Computed values

HF on the fluorinated (0001) surface of wurtzite ZnO, bridging F density 5.6 nm⁻² (molecular adsorbate, areal density 0.92 nm⁻²) was studied in HSE06-D3//r2SCAN+rVV10 (remark: not checked against measurements; the slab has an unscreened polarization field; a bond of the surface opens), where its electronic adsorption energy ΔE_ads, exothermic negative equals -0.93 eV.
clean p(2×2) Si(100) with tilted (buckled) surface dimers and adsorbed HfI4 (molecular adsorbate, areal density 0.85 nm⁻²) was studied in RPBE-D3//r2SCAN+rVV10 (remark: the same calculation in r2SCAN+rVV10 missed its lab check), where its electronic adsorption energy ΔE_ads, exothermic negative equals -1.95 eV.
Within CCSD(T)-corrected RPA+rSE//r2SCAN+rVV10, RuCp2 adsorbed on α-cristobalite SiO2(101) with 4.9 Si-CH3 per nm² (coverage 0.61 per nm², intact) (remark: not checked against measurements; the cluster correction is less sure than usual) is found to have an electronic adsorption energy ΔE_ads, exothermic negative of -0.49 eV.
Within optB88-vdW//rev-vdW-DF2, SiCl4 adsorbed on δ-Ni2Si(100) (b < a < c setting) with Ni termination (remark: the same calculation in rev-vdW-DF2 missed its lab check) is found to have an adsorbate binding energy (negative = attractive) of -0.99 eV and a ΔE_form with HCl, SiH4 and H2 gases as the energy reference of -4.24 eV.
Within ωB97M-V//r2SCAN+rVV10, AlCl3 on rutile-phase SnO2(110) bearing 4.7 singly coordinated OH and 4.7 bridging OH per nm² (molecular adsorbate, areal density 0.78 nm⁻²) (remark: not checked against measurements; depends on the slab's thickness; counts from the monomer, though the vapour can be largely dimers; a bond of the surface opens) is found to have an electronic adsorption energy ΔE_ads, exothermic negative of -2.30 eV.
the aminosilane (CH3)3Si-N(CH3)2 on an otherwise adsorbate-free Pd(111) facet (molecular adsorbate, areal density 0.95 nm⁻²) was studied in r2SCAN+rVV10 (remark: this method missed its lab check), where its electronic adsorption energy ΔE_ads, exothermic negative equals -1.54 eV.
Within RPBE//rev-vdW-DF2, CH3Br adsorbed on Si-terminated tetragonal MoSi2(112) (remark: the same calculation in rev-vdW-DF2 missed its lab check) is found to have an adsorbate binding energy (negative = attractive) of 0.03 eV and a ΔE_form with CH4, HBr and H2 gases as the energy reference of 0.87 eV.
Within RPBE//rev-vdW-DF2, CH3N(CH3)CH2CHNCH3 adsorbed on Si-terminated CoSi2(111) (remark: the same calculation in rev-vdW-DF2 missed its lab check) is found to have an adsorbate binding energy (negative = attractive) of -0.35 eV and a ΔE_form with CH4, NH3 and H2 gases as the energy reference of 6.61 eV.